Calculated properties

[r²SCAN] O impurity at the Sigma 3 (111) symmetric tilt boundary about [1-10] in bcc Ta, solute at its minimum-energy site, area per solute 0.76 nm²: nearest Ta neighbor distance of the O solute = 2.12 Å, Voronoi atomic volume of segregated O = 10.9 Å³